Simulation summary

DFT-PBEsol run on tetragonal (P42/nmc) Hf0.5Zr0.5O2 with Si on 6.25% of the cation sites, clamped to the polar phase's (111) plane at +2% biaxial strain, in its own lowest orientation, one quasi-random Hf15Zr15Si2O64 cell (remark: the same calculation in r2SCAN+rVV10 missed its lab check; the tetragonal cell is distorted, and is tetragonal only on average) finished: energy relative to the monoclinic film = -27.0 meV per formula unit
HSE06 on r²SCAN+rVV10 geometries run on ZrO2 + 6.25 at.% Si (cation basis), orthorhombic Pbca, antipolar, εxx = εyy = +3% referred to the polar phase's (111) plane, this phase's own lowest-energy orientation, one SQS realization, Zr30Si2O64 (remark: not checked against measurements) finished: energy relative to the monoclinic film = 97.5 meV per formula unit
DFT (LDA) run on tetragonal (P42/nmc) HfO2 with Si on 6.25% of the cation sites, clamped to the polar phase's (111) plane at +3% biaxial strain, in its own lowest orientation, one quasi-random Hf30Si2O64 cell (remark: the same calculation in r2SCAN+rVV10 missed its lab check; the tetragonal cell is distorted, and is tetragonal only on average) finished: energy relative to the monoclinic film = -4.5 meV per formula unit